Computed values

Compound & Space group & Case & expt. & Functional & Remark & Result \\
\hline
Pt$_{5}$Cr & - & (010) surface slab, approximately 12 Å thick, with Ir on the outermost Pt sites & - & r2SCAN & doubtful & WF 5.51 eV \\
alpha-quartz SiO$_{2}$ & - & (0001) face, 9.1 Å thick film & SiO2 (amorphous): electron affinity = 0.9 eV (300 K, approximate) & r2SCAN & - & EA 4.29 eV \\
BaCoGa4 & Pmma & neutral Ga vacancy (7-fold site), 24-atom cell, from the pure elements & - & r2SCAN & - & formation energy 1.34 eV \\
cubic PtGe$_{2}$ & No. 225 & - & - & MACE-MPA-0 (machine-learned potential) & - & ΔH$_{f}$ -0.33 eV per atom \\